| compound | case | method | remark | ⁶⁷Zn C_Q [MHz] |
|---|---|---|---|---|
| amorphous InGaZnO₄ generated with a cooling rate of 270 K/ps | Zn atom (bonded to 3 O at 1.85 to 2.01 Å), defect-free, quenched sample 1 | r2SCAN with semicore states | such values missed their lab check; a learned potential made the glass | 52.2 |